First-principles data

1. Rb₂MnVS₄ (space group Fddd): r2SCAN+rVV10 mean Bader basin volume (Rb) 28.9 Å³, mean Bader basin volume (Mn) 13.2 Å³, mean Bader basin volume (V) 10.0 Å³, mean Bader basin volume (S) 34.1 Å³
2. BaCa₂MoO₆ (space group R-3): DFT (r2SCAN) mean Bader basin volume (Ba) 27.9 Å³, mean Bader basin volume (Ca) 12.1 Å³, mean Bader basin volume (Mo) 8.5 Å³, mean Bader basin volume (O) 16.5 Å³
3. LaPd₅Ge₂ (space group Immm): DFT (r2SCAN) mean Bader basin volume (La) 21.6 Å³, mean Bader basin volume (Pd) 18.1 Å³, mean Bader basin volume (Ge) 14.7 Å³
4. Cs₂AgGdBr₆ (space group Fm-3m): r2SCAN+rVV10 mean Bader basin volume (Cs) 40.7 Å³, mean Bader basin volume (Ag) 19.1 Å³, mean Bader basin volume (Gd) 16.7 Å³, mean Bader basin volume (Br) 39.0 Å³
5. L21 Au₂ZrIn: DFT (r2SCAN) mean Bader basin volume (Au) 23.1 Å³, mean Bader basin volume (Zr) 14.0 Å³, mean Bader basin volume (In) 17.4 Å³
6. SbAsTe₃ (space group C2/m): r2SCAN+rVV10 mean Bader basin volume (Sb) 24.6 Å³, mean Bader basin volume (As) 23.8 Å³, mean Bader basin volume (Te) 36.3 Å³
7. Ca₂NiRuSi₂ (space group P-4m2): DFT (r2SCAN) mean Bader basin volume (Ca) 15.0 Å³, mean Bader basin volume (Ni) 14.3 Å³, mean Bader basin volume (Ru) 20.4 Å³, mean Bader basin volume (Si) 24.5 Å³
8. BaPtSi₄ (space group C2/m): DFT (r2SCAN) mean Bader basin volume (Ba) 23.5 Å³, mean Bader basin volume (Pt) 26.2 Å³, mean Bader basin volume (Si) 17.9 Å³
9. Ba2GeBiAs (space group P21/m): r2SCAN+rVV10 mean Bader basin volume (Ba) 30.8 Å³, mean Bader basin volume (Ge) 27.3 Å³, mean Bader basin volume (Bi) 52.7 Å³, mean Bader basin volume (As) 39.7 Å³
10. dysprosium oxysulfide (Dy₂O₂S) (space group P-3m1): DFT (r2SCAN) mean Bader basin volume (Dy) 14.0 Å³, mean Bader basin volume (O) 13.8 Å³, mean Bader basin volume (S) 26.1 Å³
11. Sr₄ZnGa₃ (space group Pmm2): DFT (r2SCAN) mean Bader basin volume (Sr) 23.9 Å³, mean Bader basin volume (Zn) 35.9 Å³, mean Bader basin volume (Ga) 39.2 Å³
12. SrCu₄Bi (space group F-43m): DFT (r2SCAN) mean Bader basin volume (Sr) 16.5 Å³, mean Bader basin volume (Cu) 15.7 Å³, mean Bader basin volume (Bi) 27.2 Å³